Computed values

reaction N2H4* → 2 NH2* on Ru(10-15) precovered with 2.2 tmm per nm², 1.35 nm² cell, tmm: trimethylenemethane by rev-vdW-DF2 (remark: not checked against measurements; the layer rearranges into a lower form than its reference; the layer has a lower arrangement that the search missed; the search may have missed a lower arrangement of the layer) => reaction energy (each species adsorbed separately) -2.48 eV
the reaction NiCl2* → NiCl* + Cl* on Al/Ni-terminated NiAl(110) precovered with 7.5 CH3 per nm², 0.94 nm² cell by rev-vdW-DF2 (remark: this method puts whole depositions too far uphill; the layer rearranges into a higher form than its reference, and a lower one may exist; the layer rearranges into a lower form than its reference; an adsorbed state may be short-lived; the layer has a lower arrangement that the search missed) => reaction energy (each species adsorbed separately) -0.95 eV
SiCO glass without hydrogen (carbon content 9 at.%, represented by Si₄₂C₁₀O₆₄), reaction Si-O + HBr → Si-Br + H-O of one molecule with one Si-O bond, at one 1.67 Å bond picked as typical, with the attacked Si bonded to 3 O and 1 C, and the leaving O to 2 Si at an angle of 131° to the bond by r2SCAN+rVV10 (remark: this method missed its lab check on reaction energies; the glass is a bond-switching model) => reaction energy (from the free gas and the empty glass, negative if favourable) 1.08 eV
clean Si0.75Ge0.25(001)-2×1, strained to the lattice of Si (−1.0%), reaction N (adatom) + Si (top layer) → N (top layer) + Si (adatom) (an adatom's exchange into the top layer), 2.36 nm² cell by rev-vdW-DF2//r2SCAN+rVV10 (remark: not checked against measurements; one random arrangement of the alloy) => reaction energy 0.48 eV, reaction energy (to the product, at the best site found) 0.29 eV
4H-SiC(000-1), with one H on each top C atom, etch step (*Si)3CH + F(g) → (*Si)3C• + HF(g) (F• taking H), 0.98 nm² cell by HSE06-D3(BJ)//r2SCAN+rVV10 with a ωB97M-V cluster correction (remark: not checked against measurements; on the hexagonally stacked one of this polytype's two terraces) => reaction energy (from the separated reactants to the separated products) -1.45 eV, reaction energy (from the separated reactants to the adsorbed products, before desorption) -1.82 eV, desorption energy of the gaseous product 0.37 eV
the reaction CO2* → CO* + O* on Si-terminated Mo3Si(110) precovered with 3.0 CO per nm², 1.35 nm² cell by optB88-vdW//rev-vdW-DF2 (remark: not checked against measurements) => reaction energy (each species adsorbed separately) -1.16 eV
amorphous WO3, reaction W-O + H2 → W-H + H-O of one molecule with one W-O bond, at one 1.7 Å bond picked for a low product, with the attacked W bonded to 4 O, and the leaving O to 1 W by r2SCAN+rVV10 (remark: this method missed its lab check on reaction energies; a learned potential made the glass; other bonds change too; its cells are open ones, with large voids; the search is unsure in glasses with a metal; reducing the cations instead may be far more favourable; the attacked bond doesn't fully break) => reaction energy (from the free gas and the empty glass, negative if favourable) -0.21 eV
amorphous SiOCN with 11 at.% H (Si₄₀O₄₀N₁₈C₁₀H₁₄ model), reaction Si-N + HBr → Si-Br + H-N of one molecule with one Si-N bond, at one 1.78 Å bond picked as typical, with the attacked Si bonded to 1 O, 2 N and 1 C, and the leaving N to 3 Si at angles of 109° and 126° to the bond by PBE0-D3(BJ) on r2SCAN+rVV10 geometries (remark: the same calculation in r2SCAN+rVV10 missed its lab check on reaction energies; the glass is a bond-switching model; the attacked bond doesn't fully break) => reaction energy (from the free gas and the empty glass, negative if favourable) 0.60 eV
hydrogenated amorphous silicon-carbon alloy (a-SiC:H) with 42 at.% H (model composition Si₄₀C₄₄H₆₀), reaction Si-C + H2S → Si-SH + H-C of one molecule with one Si-C bond, at one 1.89 Å bond picked for a low product, with the attacked Si bonded to 4 C, and the leaving C to 1 H and 3 Si at angles of 84°, 113° and 116° to the bond by r2SCAN on r2SCAN+rVV10 geometries (remark: the same calculation in r2SCAN+rVV10 missed its lab check on reaction energies; the glass is a bond-switching model) => reaction energy (from the free gas and the empty glass, negative if favourable) -0.71 eV
otherwise clean InAs(001)-β2(2×4), reaction C2H5* → H* + C2H4(g) (β-hydride elimination; the group's β H atom goes to a surface As atom that is bonded to its site) at a threefold atom at the trench's edge and the dimer atom that it bears (In-C2H5 and bare As), 2.96 nm² cell by r2SCAN+rVV10 (remark: not checked against measurements) => reaction energy (to the separated products) 1.13 eV, reaction energy (to the adsorbed products, before desorption) 0.83 eV, desorption energy of the gaseous product 0.30 eV
loss of one I from adsorbed SiIOC(CH₃)(CHC(CH₃)(O)) to adsorbed SiOC(CH₃)(CHC(CH₃)(O)) plus adsorbed I on Ni/Si-terminated NiSi(010) in the b < a < c setting by optB88-vdW//rev-vdW-DF2 (remark: not checked against measurements) => reaction energy (each species adsorbed separately) 0.02 eV
dissociation step *SiH₃CH₃ → *CH₃ + *SiH₃ on the (110) facet of W by rev-vdW-DF2 (remark: not checked against measurements) => reaction energy (each species adsorbed separately) 0.02 eV
Si₅₂N₅₆H₁₆ supercell representing Si-rich amorphous SiN:H with 13 at% H, reaction Si-Si + NH3 → Si-NH2 + H-Si of one molecule with one Si-Si bond, mean over 3 typical bonds by r2SCAN+rVV10 (remark: this method missed its lab check on reaction energies; the glass is a bond-switching model; many such bonds gave no path) => reaction energy (from the free gas and the empty glass, negative if favourable) 0.74 eV
loss of CH₃CH(CH₂)CH₃ from adsorbed Zr(CH₃CH(CH₂)CH₃)I3, giving ZrI₃* + CH₃CH(CH₂)CH₃* on Al-terminated D023-ZrAl₃(110) by rev-vdW-DF2 (remark: this method puts whole depositions too far uphill) => reaction energy (each species adsorbed separately) 0.17 eV
β-PbF2(111), ligand transfer F* + HCl → Cl* + HF, which hands Cl to a top Pb atom (originally bonded to 7 F), 1.35 nm² cell by HSE06-D3(BJ)//r2SCAN+rVV10 (remark: not checked against measurements; may include a rearrangement of the surface; other bonds change too) => reaction energy (from the separated reactants to the separated products) -0.26 eV
clean bixbyite Sc₂O₃(111), ligand transfer O* + CCl4 → O-CCl3* + Cl*, which hands Cl to a top Sc atom (originally bonded to 5 O), 1.67 nm² cell by ωB97M-V//r2SCAN+rVV10 (remark: not checked against measurements; the ligand ends on another atom) => reaction energy (from the separated reactants to the product) -3.40 eV